Computed values

| formula | system | method | remark | result |
|---|---|---|---|---|
| SiMe3(NMe2) adsorbed on hydroxylated α-Al2O3(0001), with 15.3 bridging OH per nm² | coverage 0.73 per nm², intact | HSE06-D3//r2SCAN+rVV10 | not checked against measurements | ΔE_ads (negative means binding) -0.90 eV |
| HfCp2Me2 adsorbed on dried amorphous SiO2, with strained, exposed Si and 1.4 free OH per nm² | coverage 0.69 per nm², intact | RPBE-D3//r2SCAN+rVV10 | the same calculation in r2SCAN+rVV10 missed its lab check; one small patch, and a learned potential made the glass; the surface is metastable, as it has a lower form; at best metastable, as a reacted form is lower in r2SCAN+rVV10 | ΔE_ads (negative means binding) -1.23 eV |
| HCl on CH3-terminated Si(111), all top-layer Si dangling bonds capped by CH3 | coverage 0.87 per nm², intact | RPBE-D3//r2SCAN+rVV10 | not checked against measurements | ΔE_ads (negative means binding) -0.15 eV |
| atomic Cl adsorbed on clean Rh(111) | coverage 1.01 per nm² | rev-vdW-DF2 | the same calculation in r2SCAN+rVV10 missed its lab check | ΔE_ads (negative means binding) -3.62 eV; adsorption energy using one-half the total energy of free Cl2 as the zero -2.21 eV |
| dicobalt hexacarbonyl tert-butylacetylene adsorbed on bare TiN(100) | coverage 0.56 per nm², intact | vdW-DF2 | the same calculation in r2SCAN+rVV10 missed its lab check; partly dissociated, with a bond stretched by over 18% | ΔE_ads (negative means binding) -1.95 eV |
| hexafluoroacetylacetone (enol) adsorbed on hydroxylated anatase TiO2(001), with 4.7 terminal OH per nm² | coverage 0.78 per nm², intact | HSE06-D3//r2SCAN+rVV10 | not checked against measurements; the real surface's reconstruction is left out | ΔE_ads (negative means binding) -0.85 eV |
| N2H4 adsorbed on O-precovered Mo(110) with 6.2 O atoms per nm² | 1.12 nm² cell | optB88-vdW//rev-vdW-DF2 | the same calculation in rev-vdW-DF2 missed its lab check on clean surfaces | binding energy to the surface (negative if bound) -1.65 eV; adsorption energy relative to that on the clean surface (positive = destabilized) 0.07 eV |
| Ti(OMe)4 adsorbed on fluorinated monoclinic HfO2(-111), with 18.3 F per nm² | coverage 0.76 per nm², intact | r2SCAN+rVV10 | not checked against measurements; counts from the monomer, though the vapour can be largely dimers; the surface is metastable, as it has a lower form; a bond of the surface opens | ΔE_ads (negative means binding) -2.44 eV |
| Ir(EtCp)(cod) adsorbed on Ir(111) precovered with 1.2 (EtCp) per nm² | 1.61 nm² cell, cod: 1,5-cyclooctadiene | optB88-vdW//rev-vdW-DF2 | the same calculation in rev-vdW-DF2 missed its lab check on clean surfaces | binding energy to the surface (negative if bound) -1.64 eV |
| SiH2Cl2 adsorbed on the (0001) face of β-Si3N4 carrying 6.0 × 10¹⁴ cm⁻² OH and 6.0 × 10¹⁴ cm⁻² NH | coverage 0.67 per nm², intact | ωB97M-V//r2SCAN+rVV10 | not checked against measurements; the surface is metastable, as it has a lower form | ΔE_ads (negative means binding) -0.48 eV |
| SiH2Br2 adsorbed on W(110) | - | rev-vdW-DF2 | this method missed its lab check; some starts fell apart, so it may be short-lived | binding energy to the surface (negative if bound) -2.88 eV; energy of formation from HBr(g), SiH4(g) and H2(g) -4.40 eV |
| C2H6 adsorbate on a clean RuAl(110) substrate | coverage 1.00 per nm², intact | r2SCAN+rVV10 | this method missed its lab check | ΔE_ads (negative means binding) -0.45 eV |
| SiH4 on hydroxyl-covered rutile SnO2 (110) with μ1-OH and bridging OH densities of 4.7 and 4.7 nm⁻², respectively | coverage 0.78 per nm², intact | RPA@PBEsol//r2SCAN+rVV10 | not checked against measurements; depends on the slab's thickness | ΔE_ads (negative means binding) -0.15 eV |
| CoCp2 adsorbed on Ru(0001), with a quarter layer of O in hcp hollows (2×2) | coverage 0.99 per nm², intact | rev-vdW-DF2 | not checked against measurements | ΔE_ads (negative means binding) -1.59 eV |
| WCl5 adsorption on hydroxylated hexagonal La2O3(0001), OH coverage 10.0 nm⁻² | coverage 0.83 per nm², intact | RPBE-D3//r2SCAN+rVV10 | not checked against measurements; one of several forms of this termination; the surface is metastable, as it has a lower form; a bond of the surface opens | ΔE_ads (negative means binding) -4.00 eV |
| CH3CCH adsorbed on Si/Ti-terminated C54-TiSi2(131) (axes a < b < c) | - | r2SCAN+rVV10//rev-vdW-DF2 | the same calculation in rev-vdW-DF2 missed its lab check | binding energy to the surface (negative if bound) -2.98 eV; E_f (vs. CH4(g), H2(g)) 2.33 eV |
| atomic O adsorbed on fluorinated MgO(111), with 13.1 bridging F per nm² | coverage 1.09 per nm² | r2SCAN+rVV10 | not checked against measurements; a bond of the surface opens | ΔE_ads (negative means binding) -0.52 eV; adsorption energy using one-half the total energy of free O2 as the zero 2.31 eV |
| AlH2(Me-amd) adsorbed on Al-terminated θ-CuAl2(001) | Me-amd: N,N'-dimethylacetamidinate | r2SCAN+rVV10//rev-vdW-DF2 | the same calculation in rev-vdW-DF2 missed its lab check | binding energy to the surface (negative if bound) -2.58 eV; formation energy taking Al(s), CH4(g), NH3(g) and H2(g) as the reference states 2.18 eV |
| ZrCp(NMe2)3 adsorbed on hydroxylated wurtzite ZnO(10-10), with 3.0 terminal OH, 3.0 bridging OH and 3.0 H2O per nm² | coverage 0.75 per nm², intact | ωB97M-V//r2SCAN+rVV10 | not checked against measurements; at best metastable, as a reacted form is lower in r2SCAN+rVV10 | ΔE_ads (negative means binding) -1.04 eV |